Computed values

When the (010) surface plane of orthorhombic HfTi2N2 (Immm) (8.2 Å film) is calculated with BEEF-vdW, the work function Φ is 3.34 eV.
When the (10-10) surface plane of trigonal La2PdAl6 (P-3m1) (21.0 Å film) is calculated with HSE, the electronic DOS in a window of about ±0.2 eV centered on the Fermi energy is 0.461 states/eV per atom.
When Ba2Pd3Ga4Sn (C222) is calculated with rev-vdW-DF2, the electronic DOS in a window of about ±0.4 eV centered on the Fermi energy is 0.545 states/eV per atom.
We ran r²SCAN on monoclinic V2RuIrRh8 (C2/m) and found that its density is 12.41 g/cc, its avg. NN distance r_NN is 2.636 angstrom, its lattice parameter a is 7.573 angstrom, its b-axis length is 7.583 angstrom, its c-axis lattice parameter is 5.984 angstrom and its lattice angle β of the conventional cell is 108.5 degrees.